First-principles data

MgCd4S4Te (space group I-4m2, No. 119)
functional: WC
hole mass (harmonic mean over directions): 0.569 m_e

cubic InP(110) slab (space group F-43m, No. 216), 8.4 Å film
functional: HSE06@PBE
electron affinity: 3.8 eV
experimental value: electron affinity 4.38 eV (single crystal, (110) face, photoelectric threshold minus gap)

Al(001) slab (space group Fm-3m, No. 225), 6.1 Å film
functional: DFT-LDA
remark: doubtful
density of states within about 0.2 eV of the Fermi level: 0.400 states/eV per atom

strontiofluorite (SrF2), Na on the Sr site, 1 in 8
functional: vdW-DF-C09
remark: doubtful: it includes the strain energy of another functional's geometry
substitution energy: 7.4 eV

MnReS4 (space group P-1, No. 2)
functional: vdW-DF-C09
hole mass (harmonic mean over directions): 1.312 m_e

Mg2CdZnO4 (space group P3m1), (11-20) surface, 5.0 Å film
functional: HSE06 hybrid DFT
calculated band gap: 3.3 eV

HfTiO4 (space group P21)
functional: DFT (PBEsol)
volume: 10 Å³/atom

L11 PtPd(11-20) slab, 8.2 Å film
functional: PET-OMAD-S (machine-learned potential)
surface energy: 2.1 J/m2

MgHg4S5 (space group I-4m2, No. 119)
functional: DFT (PBEsol)
formation energy: -0.4 eV/atom

ScTaGa2As2 (space group F222), (110) surface, 4.4 Å film
functional: PBE+rVV10L
work function: 4.1 eV

CoCu2, (0001)-cut slab, about 13 Å thick ({111} on the underlying cubic axes), with Mg for the outermost Cu
functional: DFT (PBE)
mean distance to the nearest neighbour: 2.520 Å
height between the outermost atoms: 10.95 Å
distance from a replaced site to the nearest atom of the rest of the film: 2.724 Å

Sn2S3Se (space group P3m1, No. 156)
functional: PBE0@PBE
calculated widest gap near the Fermi level: 2.000 eV
calculated gap between filled and empty levels: 2.000 eV

Ge2AlSi13 (space group P1, No. 1), middle pair
functional: DFT (PBEsol)
interaction energy of the pair (negative for attraction): -0.007 eV

AlH3(11-20) slab (space group R-3c, No. 167), 4.5 Å film
functional: PBE+D3
remark: doubtful: it includes the strain energy of another functional's geometry
surface energy: 0.7 J/m2

V2MnFe (space group P4/mmm), (110) surface, 8.0 Å film
functional: PET-OMat-S (machine-learned potential)
surface energy: 2.7 J/m2

B2 CoFe(110) slab (space group Pm-3m, No. 221), 12.1 Å film
functional: DFT (PBE)
surface energy: 2.3 J/m2